First-principles data

When Se-doped SnO<sub>2</sub> (P42/mnm, 3.12% of O sites substituted, 1.7×10²¹ cm⁻³) (neutral dopants in periodic images, cell of undoped host at r2SCAN, C<sub>s</sub>, no SOC) is calculated with TASK on r2SCAN geometries (remark: the same calculation in HSE06 missed its lab check; another form is close in energy, and other methods may prefer it; other states lie between the host-like edges), the calculated shift in bandgap energy from the undoped to the doped crystal (host-like band edges) is 0.292 eV.

When a C vacancy (charge +2; 5.6 Å into the 4H-SiC from the interface; nearest its centre are Si at 1.9 Å, Si at 2.0 Å and Si at 2.0 Å) in a stack of SiO2 on 4H-SiC(1-100) is calculated with PBEsol on HSE06 geometries (remark: atoms' shifts narrowly missed their lab check; one small model of the interface), the initial-state Si 2p BE with the defect minus that without it, for one atom 1.9 Å from the defect center is 1.47 eV, the defect-induced initial-state Si 2p binding-energy shift averaged over 2 atoms 2.0 Å from the defect center is 1.44 eV, the initial-state Si 2p BE with the defect minus that without it, for one atom 2.1 Å from the defect center is 1.42 eV, the defect-induced initial-state C 1s binding-energy shift averaged over 4 atoms 3.0 Å from the defect center is 1.07 eV, the mean initial-state C 1s core-level shift (CLS) in binding energy due to the defect for 3 atoms at 3.1 Å from its centre (lower in value of 2 inequivalent sets there) is 0.98 eV and the average initial-state C 1s BE shift due to the defect for the 5 atoms in the higher-valued of 2 groups 3.1 Å from its center is 1.03 eV.

We ran DFT-r2SCAN on amorphous SiBCN with 8% H and one added Sr atom (net charge +2, Fermi energy at midgap, cell average over ground-state sites) (remark: not checked against measurements; the glass is a bond-switching model; the guest binds to a flaw of the glass in some cells; the glass settled further in some cells) and found that its insertion energy relative to bulk Sr is -1.74 eV and its solution energy relative to a free strontium atom is -3.57 eV.

When interstitial H in amorphous In-Sn oxide (In:Sn = 9:1) (153-atom sample no. 2) is calculated with HSE06 (relaxed in HSE06) + transition-state theory with r2SCAN prefactors (remark: a learned potential made the glass; the activation energy is too high, to judge by measurements on In-Ga-Zn oxides), the E<sub>a</sub> of defect diffusion in charge state +1, 100–400 °C is 1.06 eV and the log10 of the diffusion prefactor in cm²/s (charge +1, 100 to 400 °C) is -1.6.

We ran HSE06 ΔSCF on r2SCAN+rVV10 geometries on an F atom (bonded to Si of the surface) of reacted SiF4 (split into F3Si (on N and Si) and F (on Si)) on β-Si<sub>3</sub>N<sub>4</sub> (0001) surface without adsorbates (adsorbate coverage of 0.67 per nm²) (remark: not checked against measurements; the surface is metastable, as it has a lower form; other products may be lower) and found that its F 1s core-level shift (CLS) from the line of F bound to Si in gas-phase SiF<sub>4</sub> is -2.81 eV.

When an O atom (of a hydroxyl; neighbours Zn at 2.03 Å (which has 4 O), In at 2.22 Å (5 O), Ga at 2.27 Å (5 O); H at 0.975 Å; 0.98 Å from the defect) at interstitial H (charge +1; as a hydroxyl; nearest metals Zn at 2.2 Å, Zn at 2.4 Å, In at 2.6 Å, Zn at 2.6 Å and Ga at 2.9 Å) in amorphous indium gallium zinc oxide with an atomic ratio of In:Ga:Zn = 1:3:2 (broadened by 1 eV, energy scale aligned to the experimental peak of ZnO) is calculated with r2SCAN with half a core hole (remark: such values missed their lab check; a learned potential made the glass), the E<sub>onset</sub> (O K-edge, σ = 0.25 Mb) is 533.47 eV, the intensity-weighted mean energy of the O K-edge absorption (528–548 eV) is 540.13 eV, the position of the 1st of 3 absorption peaks at the O K edge is 534.9 eV, the energy of the 2nd of 3 maxima in the oxygen K-edge X-ray absorption spectrum is 539.6 eV and the energy of the 3rd of 3 peaks in the O K-edge XAS spectrum is 546.8 eV.

When the reaction Rh(CH2CHCH2)* → Rh* + CH2CHCH2* on Al/Rh-terminated RhAl(110) precovered with 3.0 I per nm² (1.01 nm² cell) is calculated with harmonic transition-state theory on r2SCAN+rVV10//rev-vdW-DF2 (remark: the same calculation in rev-vdW-DF2 missed its lab check on clean surfaces' barriers; DFT didn't follow the whole path), the log10 of the forward rate coefficient in s⁻¹ at 200 °C is -0.2, the log10 of the forward rate coefficient in s⁻¹ at 300 °C is 2.2, the log10 of the forward rate coefficient in s⁻¹ at 400 °C is 3.9 and the log10 of the backward rate constant in site⁻¹ s⁻¹ at 300 °C and unit coverages is 4.6.

When P on Si's site next to a vacancy of O in HfSiO4 (space group I41/amd) (charge 0, spin 1/2, about Cs symmetry, nucleus: Si with 4 O at 1.62 to 1.63 Å, 3.59 Å from the atom with the most spin) is calculated with PBEsol on HSE06 geometries (remark: this charge is never the stable one), the site spin magnetisation (Voronoi-cell integration) is 0.010 electrons.

We ran r2SCAN+rVV10 on a C atom (in C4H12NSi; bonded to 2 H, N and C; one of 2 alike) of the adsorbed product of the step SiH2(NEt2)2 → SiH2(NEt2)* + NEt2* on pristine monoclinic HfO<sub>2</sub>(-111) (adsorbate coverage of 0.76 per nm²) (remark: the product may have lower forms) and found that its carbon–hydrogen bond length is 1.09 angstrom, its carbon–nitrogen bond length is 1.49 angstrom, its bond distance R(C–C) is 1.52 angstrom and its height above the topmost non-hydrogen atom of the adsorbate-free surface is 2.2 angstrom.

We ran r2SCAN-D4/SMD//B3LYP-D4 on H<sub>2</sub>F<sub>3</sub>⁻ attack on a Si(OSiH<sub>3</sub>)<sub>2</sub>(OH)-OH cluster representing SiO<sub>2</sub> with Si–O bond rupture in aqueous medium (3 additional explicit water molecules, 1 M etchant, associative mechanism) (remark: this method missed its lab check) and found that its Gibbs energy of activation at 25 °C taken as the largest increase from the reactants or any preceding minimum is 46.0 kJ mol⁻¹ and its log10 of the Eyring rate constant per bond (s⁻¹) at 25 °C and 1 M etchant is 4.7.

When W in an interstitial position (W<sub>i</sub>) in wurtzite gallium nitride (space group No. 186) (charge +2, spin 1, about Cs symmetry, nucleus: Ga with 4 N at 1.89 to 2.05 Å and 1 Ga at 2.62 Å, 3.25 Å from the atom with the most spin, mean of 2 alike) is calculated with r2SCAN on HSE06 geometries, the ⁶⁹Ga nuclear quadrupole coupling eQV_zz/h is -28.0 MHz and the site spin magnetisation (Voronoi-cell integration) is 0.007 electrons.

We ran r2SCAN+rVV10 on nitrogen adatom on a clean nickel (100) surface (1.04 adsorbates per nm²) (remark: this method missed its lab check) and found that its binding energy to the surface (negative if bound) is -5.99 eV and its binding energy relative to ½ N<sub>2</sub> (negative = more stable than ½ N<sub>2</sub>) is -1.19 eV.

When the band of the Hf-Cl stretch of Cl bonded to Hf (mixed with the motion of the slab's own bonds; the lower in wavenumber of 2 such; 2 modes per cell) at the reacting site after the step HfCl4 → HfCl3* + Cl* on p(2×2) buckled-dimer reconstruction of clean Si(100) (1.2 nm² per periodic cell) is calculated with DFT-PBEsol (remark: the product may have lower forms; less sure, as it couples to atoms that were held), the harmonic band position averaged over modes with intensities as weights is 330 1/cm.

We ran DFT-PBEsol on the band of the antisymmetric deformation of CH3 bonded to N (8 modes per cell) at the reacting site after the step O-SiMe3* + SiH(NMe2)3 → O-SiH(NMe2)2* + SiMe3(NMe2) (earlier: SiMe3(NMe2) binds at O-H and loses NMe2 as HNMe2) on low-cristobalite SiO<sub>2</sub>(101) (single-silanol coverage: 4.9 nm⁻²) (1.6 nm² per periodic cell) (remark: not checked against measurements; the product may have lower forms; rough, from few k-points) and found that its total in-plane IR intensity per cell (both components added) is 100 km/mol.

We ran DFT-r2SCAN on H interstitial close to the Ge(110)/GeO<sub>2</sub> interface (1.3 Å into the amorphous GeO2 from interface 2, bonded to 1 O at charge +1, bonded to 1 O at charge -1, Fermi level at the VBM of Ge, against H2 molecules) (remark: one site in one model; not checked against measurements) and found that its formation energy of the defect with charge q = +1 is 0.09 eV.

We ran PBEsol on r2SCAN+rVV10 geometries on perovskite BaTiO<sub>3</sub> with 1 In substituting for Ti and 1 H interstitial per 8 formula units (lowest-energy config. found, stress = 0, SG P1, pseudocubic a ≤ b ≤ c) (remark: not checked against measurements) and found that its site-averaged aa component of the H Born effective charge tensor is 0.34 e, its average H Born charge Z* parallel to b is 0.87 e and its average Born effective charge of H along the c axis is 0.41 e.

We ran DFT-HSE06 on a substitutional Te impurity at the O site (Te<sub>O</sub>) in alpha-alumina (M<sub>tot</sub> = 1 μ_B at q = +5, M<sub>tot</sub> = 0 μ_B at q = +4, metastable state at q = +4) (remark: it has rearranged away from the named sites; an unsure charge correction; such values missed their lab check) and found that its FWHM at 0 K of the luminescence from electron capture by a centre of charge +5 is 0.62 eV.

We ran LAK ΔSCF on r2SCAN geometries on an O atom (of a hydroxyl; neighbours In at 2.15 Å (which has 5 O), In at 2.20 Å (6 O); H at 0.983 Å; 0.98 Å from the defect) at an O vacancy holding two H (charge 0; as one H on metal and a hydroxyl; the missing O was bonded to 3 In; nearest metals In at 2.0 Å, In at 2.2 Å, In at 2.3 Å, Zn at 3.0 Å and In at 3.2 Å) in amorphous InGaZnO4 (remark: a learned potential made the glass; includes a lasting rearrangement of the glass) and found that its E<sub>B</sub>(O 1s) − ⟨E<sub>B</sub>(O 1s, defect-free film)⟩ is 1.00 eV.

When a Ta atom (bonded to 1 O at 2.03 Å and 4 N at 2.15 to 2.27 Å; 2.3 Å from the defect's centre; in the electrode's outer plane) at an N vacancy (in the electrode's outer plane) in a stack of TaN(001)/a-Al<sub>2</sub>O<sub>3</sub>/TaN(001) MIM structure with 4.8 added oxygen atoms per nm² is calculated with LAK ΔSCF on r2SCAN geometries (remark: atoms' shifts narrowly missed their lab check; one small model of the interface; the stack has a lower, rebuilt form), the ΔE<sub>B</sub>(Ta 4f) relative to the same atom in the defect-free system is -0.40 eV.

When Cr in solid solution in titanium disilicide (space group No. 70) (rich limits from the elemental reference phases or the onset of spontaneous vacancy formation, neglecting secondary compound phases) is calculated with PBEsol on r2SCAN geometries (remark: not checked against measurements; this route is in doubt), the equilibrium activation energy for diffusion by the interstitial mechanism, relative to its most stable site (Ti-rich limit) is 2.50 eV and the equilibrium activation energy for diffusion by the interstitial mechanism, relative to its most stable site (Si-rich limit) is 4.51 eV.

We ran DFT-r2SCAN on an O atom (neighbours Ga at 1.79 Å (which has 4 O), Ga at 1.82 Å (4 O), Zn at 2.10 Å (5 O); 3.01 Å from the defect) at an O vacancy (charge +2; the missing O was bonded to 3 Ga; nearest metals Ga at 2.0 Å, Ga at 2.5 Å, Ga at 3.1 Å, Ga at 3.5 Å and Ga at 3.5 Å) in amorphous gallium zinc oxide with an atomic Ga:Zn ratio of 2:1 (remark: such values missed their lab check; a learned potential made the glass; the sign means little, as η is near 1) and found that its C_Q(¹⁷O) is 5.13 MHz and its electric-field-gradient (EFG) asymmetry η is 0.95.

We ran DFT-r2SCAN on interstitial Si in WSi2 (space group I4/mmm) (remark: this method missed its lab check on diffusion in compounds) and found that its migration barrier perpendicular to the c axis is 0.41 eV and its migration energy E<sub>m</sub> (∥ c) is 2.53 eV.

We ran r2SCAN+rVV10 on a C atom (in C4H10Ga; bonded to 3 H and C; one of 2 alike) of reacted GaEt3 (split into C4H10Ga (on O) and C2H5CuO (with CuO from the slab, with no bond to the surface)) on clean (111)-oriented Cu<sub>2</sub>O surface (adsorbate coverage of 0.81 per nm²) (remark: another termination may be more stable; the surface is metastable, as it has a lower form; includes a rearrangement of the slab; other products may be lower) and found that its C-H bond length (min) is 1.09 angstrom, its max. C-H bond distance is 1.10 angstrom, its bond distance R(C–C) is 1.53 angstrom and its height above the topmost non-hydrogen atom of the adsorbate-free surface is 1.9 angstrom.

When Si<sub>3</sub>H<sub>8</sub> adsorbate on RhSi(011) in the MnP structure type (axis setting b < a < c), Si-terminated and precovered with 10.1 F atoms per nm² (slab cell with a surface area of 1.58 nm²) is calculated with rev-vdW-DF2 (remark: the surface itself rearranges; the layer rearranges into a lower form than its reference; the layer has a lower arrangement that the search missed; may include a further rebuilding of the surface), the net atoms-in-molecules (AIM) charge of the adsorbate is 0.31 e, the work function change upon adsorption, ΔΦ is -0.64 eV and the highest adsorbate normal-mode frequency (harmonic approximation) is 2243 1/cm.